Relaxed structures from a DFT study of an ordered monolayer of the alcohol C10H5F17O (R-OH → RO* + H*, R = 1H,1H,2H,2H-perfluorodecyl, H* on a surface anion) on bare anatase TiO2(101)

They can include metastable forms, forms that only their symmetry keeps from distorting, and reference structures, such as a clean host or a free molecule. Many lattices were held, and may come from another functional. Learned potentials proposed many of the starting structures, and made any amorphous part.

A slab (20 C, 34 F, 10 H, 82 O and 40 Ti atoms), relaxed in rev-vdW-DF2 with the first 30 atoms held:
186
Lattice="-7.5501 -10.2475 0 5.6626 -5.1237 0 0 0 48" pbc="T T F"
O -1.89 -13.846 1
O -3.777 -8.722 1
O -0.002 -8.722 1
O -1.89 -3.598 1
O 1.886 -3.598 1
O -3.777 -11.744 1.66
O -0.002 -11.744 1.66
O -1.889 -6.62 1.66
O 1.886 -6.62 1.66
O -0.002 -1.496 1.66
Ti -1.889 -12.252 1.878
Ti -3.776 -7.128 1.878
Ti -0.001 -7.128 1.878
Ti 3.774 -7.128 1.878
Ti 1.886 -2.004 1.878
Ti -1.89 -15.026 2.408
O -5.664 -10.288 2.402
O -1.889 -10.288 2.402
Ti -3.777 -9.903 2.408
Ti -0.002 -9.903 2.408
O -3.777 -5.164 2.402
O -0.002 -5.164 2.402
O 3.773 -5.164 2.402
Ti -1.89 -4.779 2.408
Ti 1.885 -4.779 2.408
O -1.889 -13.2 3.378
O -3.776 -8.077 3.378
O -0.002 -8.077 3.378
O -1.889 -2.953 3.378
O 1.886 -2.953 3.378
O -3.777 -10.341 4.484
O 0.001 -10.336 4.472
O -1.89 -5.219 4.483
O 1.884 -5.211 4.474
O 0.001 -0.087 4.472
Ti -1.887 -13.71 5.334
Ti -3.774 -8.603 5.316
Ti 0.001 -8.584 5.334
Ti -1.889 -3.489 5.318
Ti 1.882 -3.464 5.336
O -3.778 -13.299 5.391
O -5.66 -8.183 5.395
O -1.891 -8.181 5.394
O 1.889 -8.18 5.393
O -0.005 -3.057 5.395
O -5.666 -11.805 5.981
O -1.887 -11.809 5.981
Ti 0.004 -11.424 6.038
O -3.776 -6.683 5.984
O 0 -6.684 5.978
O 3.773 -6.681 5.977
Ti 1.893 -6.301 6.043
Ti -0.01 -1.177 6.039
Ti -3.778 -11.449 6.084
Ti -1.891 -6.326 6.094
O -1.908 -14.743 6.887
O -3.761 -9.623 6.891
O -0.011 -9.619 6.887
O -1.892 -4.504 6.891
O 1.896 -4.496 6.89
O -0.008 -11.827 8.01
O 1.873 -6.704 8.016
O 0.012 -1.577 8.013
O -3.779 -11.84 8.055
O -1.879 -6.718 8.059
Ti -3.773 -10.049 8.797
Ti -1.892 -4.941 8.811
Ti -1.887 -15.146 8.852
Ti 0.004 -10.024 8.85
O -5.659 -9.638 8.906
O 1.888 -9.647 8.916
Ti 1.874 -4.907 8.857
O -0.008 -4.521 8.92
O -1.891 -9.65 8.97
O 3.77 -4.515 8.961
O -1.89 -13.279 9.535
O -3.769 -8.15 9.525
O -0.001 -8.163 9.547
O -1.893 -3.019 9.472
Ti -5.651 -7.753 9.561
Ti 1.898 -7.752 9.576
O 1.88 -3.038 9.556
Ti -0.02 -2.625 9.565
Ti -3.781 -12.933 9.72
Ti -1.894 -7.814 9.738
O -3.786 -11.068 10.428
O 0.018 -11.1 10.411
O 1.875 -5.981 10.416
O -1.9 -5.95 10.447
O -0.01 -0.849 10.413
O -5.655 -8.196 11.506
O 1.944 -8.205 11.537
O -0.079 -3.072 11.522
O -3.77 -13.26 11.666
O -1.876 -8.157 11.669
Ti -3.791 -11.441 12.298
Ti -1.886 -6.354 12.335
Ti 0.029 -11.448 12.42
O -5.674 -11.093 12.421
O -1.886 -11.042 12.443
Ti 1.855 -6.341 12.448
O -0.02 -5.948 12.433
Ti -0.002 -1.198 12.438
O -3.757 -5.963 12.461
O 3.75 -5.906 12.483
Ti -5.677 -9.112 13.038
Ti 1.906 -9.112 13.087
Ti -0.05 -3.982 13.059
O -1.855 -14.756 13.232
O 0.05 -9.644 13.239
O -3.823 -9.655 13.269
O -1.889 -4.54 13.338
O 1.818 -4.505 13.27
Ti -1.924 -9.34 13.42
Ti 3.716 -4.159 13.41
O -0.005 -12.606 13.891
O 1.847 -7.473 13.91
O 0 -2.354 13.909
O -3.77 -12.492 14.002
O -1.875 -7.44 14.024
H -3.733 -12.113 14.899
H -2.058 -7.121 14.925
O -1.827 -9.898 15.17
O 3.866 -4.614 15.173
H 0.174 -11.374 15.639
H -2.056 -13.68 15.662
F 2.019 -9.592 15.746
H 0.239 -0.944 15.722
H -0.328 -8.662 15.869
C -2.716 -14.449 16.11
F -5.382 -9.606 16.131
C -0.91 -9.548 16.187
F -1.099 -5.648 16.373
C 0.059 -10.714 16.514
C 0.017 -0.279 16.574
F -3.154 -7.115 16.668
C 1.402 -10.143 16.881
H -3.227 -13.997 16.976
F -4.833 -11.946 17.147
H -1.475 -9.272 17.091
C -6.232 -10.026 17.15
H -0.529 -0.869 17.324
H -0.314 -11.325 17.352
C -3.207 -5.995 17.469
C -1.744 -5.39 17.56
F 1.233 -6.335 17.652
F -1.809 -4.044 17.727
F 1.258 -9.121 17.798
C -5.431 -11.057 18.008
F -6.448 -8.914 17.955
F -3.684 -9.429 18.298
F 0.757 -4.283 18.343
F -2.623 -11.974 18.535
C 0.645 -5.611 18.644
F -1.003 -7.347 18.684
F -3.624 -6.389 18.706
C -0.882 -5.986 18.721
F 1.249 -1.514 18.792
C -4.367 -10.407 18.97
F 3.347 -4.795 19.094
F 3.366 -7.011 19.234
C -3.31 -11.392 19.564
F -1.314 -10.094 19.726
C 2.967 -5.867 19.857
F -1.379 -5.523 19.906
F -5.054 -9.844 20.005
C 1.408 -5.874 19.993
F -3.977 -12.361 20.259
C -2.241 -10.723 20.513
F 1.028 -7.09 20.486
F -1.225 -12.88 20.688
F 1.055 -4.904 20.887
F 5.068 -5.919 20.951
F 0.784 -11.209 21.067
C 3.747 -5.78 21.211
F -2.83 -9.793 21.313
C -1.506 -11.767 21.428
F 3.555 -4.591 21.818
C -0.166 -11.238 22.043
F 3.358 -6.772 22.042
F -2.346 -12.114 22.447
F -0.355 -9.97 22.517
F -5.221 -8.287 22.86
C 0.392 -12.107 23.218
F -4.019 -6.565 23.511
F -0.373 -11.98 24.322

A slab (20 C, 34 F, 10 H, 82 O and 40 Ti atoms), relaxed in rev-vdW-DF2 with the first 30 atoms held:
186
Lattice="-9.4376 5.1237 0 0 -10.2475 0 0 0 48" pbc="T T F"
O -0.002 -8.722 1
O -5.665 -3.598 1
O -1.889 -3.598 1
O -7.552 1.525 1
O -3.777 1.525 1
O -5.664 -6.62 1.66
O -1.889 -6.62 1.66
O -7.552 -1.497 1.66
O -3.777 -1.497 1.66
O -0.002 -1.496 1.66
Ti -3.776 -7.128 1.878
Ti -0.001 -7.128 1.878
Ti -5.664 -2.004 1.878
Ti -1.889 -2.004 1.878
Ti -7.551 3.12 1.878
Ti -0.002 -9.903 2.408
O -7.552 -5.164 2.402
O -3.777 -5.164 2.402
O -0.002 -5.164 2.402
Ti -5.665 -4.779 2.408
Ti -1.89 -4.779 2.408
O -5.664 -0.04 2.402
O -1.889 -0.041 2.402
Ti -7.552 0.345 2.408
Ti -3.777 0.345 2.408
O -3.776 -8.077 3.378
O -0.001 -8.077 3.378
O -5.664 -2.953 3.378
O -1.889 -2.953 3.378
O -7.552 2.171 3.378
O -5.664 -5.213 4.469
O -1.891 -5.217 4.489
O -7.552 -0.087 4.473
O -3.778 -0.087 4.472
O 0 -0.093 4.488
Ti -0.001 -8.611 5.316
Ti -5.665 -3.459 5.338
Ti -1.891 -3.488 5.317
Ti -7.552 1.662 5.337
Ti -3.776 1.663 5.337
O -1.887 -8.179 5.398
O -7.556 -3.057 5.392
O -3.773 -3.057 5.393
O -0.005 -3.056 5.398
O -5.664 2.069 5.392
O -3.775 -6.684 5.987
O -0.002 -6.681 5.977
Ti -5.664 -6.294 6.033
O -5.665 -1.559 5.979
O -1.89 -1.557 5.976
Ti -7.559 -1.177 6.038
Ti -3.77 -1.177 6.036
O -7.553 3.564 5.985
Ti -1.88 -6.328 6.099
Ti -0.011 -1.204 6.098
O -0.017 -9.62 6.898
O -5.665 -4.499 6.881
O -1.875 -4.497 6.9
O -7.564 0.625 6.889
O -3.764 0.624 6.888
O -5.664 -6.703 8.009
O -7.565 -1.583 8.014
O -3.766 -1.583 8.013
O -1.882 -6.714 8.062
O -0.011 -1.589 8.061
Ti 0 -10.055 8.805
Ti -1.893 -4.935 8.808
Ti -5.666 -4.904 8.862
O -7.56 -4.521 8.913
O -3.77 -4.523 8.915
Ti -7.553 0.218 8.854
Ti -3.778 0.219 8.853
O -5.665 0.604 8.913
O -0.007 -4.527 8.976
O -1.886 0.597 8.974
O -3.775 -8.157 9.522
O -5.665 -3.029 9.492
O -7.555 2.091 9.519
O -0.006 -8.156 9.555
O -1.887 -3.033 9.553
Ti -7.561 -2.629 9.568
Ti -3.768 -2.629 9.564
Ti -5.666 2.507 9.555
Ti -1.881 -7.819 9.743
Ti -0.012 -2.694 9.738
O -5.667 -5.971 10.416
O -1.899 -5.954 10.447
O -7.552 -0.86 10.418
O -3.775 -0.861 10.416
O -9.43 4.298 10.445
O -7.521 -3.094 11.529
O -3.813 -3.091 11.526
O -5.664 2.049 11.502
O -1.923 -8.151 11.672
O -9.407 2.101 11.665
Ti -1.913 -6.333 12.318
Ti -9.416 3.923 12.314
Ti -7.558 -1.222 12.443
Ti -3.768 -1.226 12.444
O -5.662 -0.877 12.426
Ti -5.663 -6.385 12.485
O -7.534 -5.971 12.467
O -3.796 -5.971 12.459
O -0.017 -5.92 12.457
O -1.874 -0.793 12.461
Ti -5.659 1.077 12.996
Ti -7.529 -3.999 13.069
Ti -3.805 -4 13.063
O -3.807 0.586 13.25
O -9.384 -4.525 13.284
O -5.665 -4.547 13.342
O -1.95 -4.524 13.268
O -7.516 0.584 13.252
Ti -0.055 -4.181 13.426
Ti -1.849 0.941 13.445
O -7.568 -2.371 13.917
O -3.758 -2.374 13.915
O -5.655 2.681 13.91
O -1.832 -7.402 14.018
O -0.054 -2.278 14.007
H -1.559 -7.086 14.901
H -0.292 -1.964 14.9
O -9.391 0.401 15.162
O -1.957 0.387 15.184
H -7.305 1.956 15.373
H -7.703 -0.596 15.761
H -3.888 0.752 15.823
F -6.968 -6.032 16.091
C -8.369 0.212 16.12
C -2.964 0.244 16.161
H -3.195 -0.832 16.274
C -7.519 1.469 16.334
H -6.549 1.175 16.768
F -3.387 -7.313 16.909
F -9.361 2.948 16.883
F -1.185 -7.555 16.953
H -8.828 -0.122 17.062
C -8.095 2.499 17.277
C -7.173 3.752 17.366
F -8.585 -4.577 17.488
F -5.667 -4.15 17.544
C -2.536 0.786 17.528
C -2.365 -7.953 17.577
F -5.973 -6.919 17.878
H -1.593 0.321 17.851
F -7.305 -2.161 17.995
C -7.667 -5.282 18.219
H -3.313 0.512 18.261
F -2.757 -5.156 18.414
F -8.255 1.977 18.541
C -6.493 -4.318 18.618
F -5.861 -0.009 18.825
F -0.654 -5.72 18.88
C -2.328 -7.41 19.045
C -6.969 -2.904 19.092
C -1.963 -5.9 19.238
F -4.658 -2.299 19.311
F -8.269 -5.727 19.359
F -3.569 -7.612 19.593
F -5.793 -4.897 19.636
F -1.422 -8.171 19.736
F -1.82 -3.128 19.891
F -8.071 -3.05 19.882
C -5.876 -2.132 19.913
C -6.159 -0.599 20.027
F -7.479 -0.414 20.299
C -2.12 -5.362 20.709
C -1.479 -3.941 20.934
F -4.012 -0.003 20.882
F -3.446 -5.284 21.018
F -0.123 -4.073 20.968
F -5.643 1.471 21.047
C -5.338 0.158 21.117
F -5.828 -2.662 21.167
F -1.517 -6.243 21.56
F -0.721 -1.282 21.621
F -3.195 -2.761 22.112
C -1.929 -3.248 22.27
F -5.627 -0.285 22.356
C -0.994 -2.067 22.706
F -9.265 2.544 23.19
F -1.939 -4.177 23.27
F -2.615 -0.402 23.341
C -1.593 -1.142 23.818
F -0.626 -0.306 24.253
F -2.034 -1.881 24.861
